Calculated properties

We ran derived from a search for surface states (r2SCAN+rVV10) on Al2GeTe (space group No. 122) (remark: may differ on a face or cut of like energy) and found that its share of the crystal's semilocal gap that the face keeps is 65 %.

We ran GGA-PBEsol on Y16Hf15AsO56 (space group No. 166) (remark: the magnetic order is undecided) and found that its largest atomic moment is 0.17 μB and its magnetisation is 0.01 T.

We ran r2SCAN+rVV10 on LaLuO2 (space group No. 166) and found that its volume is 15 Å³/atom.

We ran GGA-PBEsol on Mn5Si3-type Zr5Si3 and found that its shear modulus is 89 GPa and its Young's modulus is 219 GPa. When it is measured, the Young's modulus is 220 GPa.